DFT results

Ir(111), with a quarter layer of O in fcc hollows (2×2), surface Ir atom (bonded to 9 Ir, and to Cl of the adsorbate; 1.2 Å below the adsorbate-free surface's top heavy atom) beside intact adsorbed Cl2, coverage 0.98 per nm² by r2SCAN on r2SCAN+rVV10 geometries (remark: at best metastable, as a reacted form is lower) => initial-state Bader charge of Ir (no core hole) 0.08 e, Bader charge on Ir in the core-hole state, including the charge of the hole -0.09 e